Computed values

r2SCAN meta-GGA gives Li3PuN3 in I4/mmm a calculated fundamental gap including spin–orbit effects of 0.00 eV.
r2SCAN meta-GGA gives GdAgTl in P-6m2 a calculated fundamental gap including spin–orbit effects of 0.00 eV.
r2SCAN meta-GGA gives Sr2MgAu4Zn3 in P-4m2 a calculated fundamental gap including spin–orbit effects of 0.00 eV.
r2SCAN meta-GGA gives NiRuPt14 in Amm2 a calculated fundamental gap including spin–orbit effects of 0.00 eV.
r2SCAN meta-GGA predicts that W3Ru3Pt2 in Pmmm has a calculated fundamental gap including spin–orbit effects of 0.00 eV.
r2SCAN+rVV10 gives K3CmBr6 in P21/c a calculated fundamental gap including spin–orbit effects of 3.35 eV.
r2SCAN meta-GGA gives Sc2TaMn5B2 in P4/mbm a calculated fundamental gap including spin–orbit effects of 0.00 eV.
HSE06 hybrid DFT gives ScAuGe in Pnma a calculated fundamental gap including spin–orbit effects of 0.00 eV.
r2SCAN meta-GGA predicts that Ca5Au3 in I4/mcm has a calculated fundamental gap including spin–orbit effects of 0.00 eV.
r2SCAN meta-GGA predicts that Y6Ir2Ge in Immm has a calculated fundamental gap including spin–orbit effects of 0.00 eV.
r2SCAN meta-GGA predicts that Ca7Sn3O2 in Cmmm has a calculated fundamental gap including spin–orbit effects of 0.00 eV.
r2SCAN meta-GGA gives MnCo2AuN in P4/mmm a calculated fundamental gap including spin–orbit effects of 0.00 eV.
HSE06 hybrid DFT gives Ba4CaZr5O15 in P4/m a calculated fundamental gap including spin–orbit effects of 4.69 eV.
r2SCAN meta-GGA gives Ba2Au12Al7 in P-6 a calculated fundamental gap including spin–orbit effects of 0.00 eV.
r2SCAN meta-GGA gives La4Co2Sn5 in C2/m a calculated fundamental gap including spin–orbit effects of 0.00 eV.
HSE06 hybrid DFT predicts that La4SnTe2Se in P2/m has a calculated fundamental gap including spin–orbit effects of 0.00 eV.